## Hf3Zr4Sc5Co2Bi4 [Amm2]
DFT (r2SCAN) results
average bond length from Sc to its 2 closest atoms: 2.604 Å

## Sc6As2S [C2/m]
DFT (r2SCAN) results
average bond length from Sc to its 2 closest atoms: 2.659 Å

## Hf3Zr2ScCoBi2 [Ama2]
DFT (r2SCAN) results
average bond length from Sc to its 2 closest atoms: 2.584 Å

## ScInSi2O7 [Imma]
DFT (r2SCAN) results
average bond length from Sc to its 2 closest atoms: 2.018 Å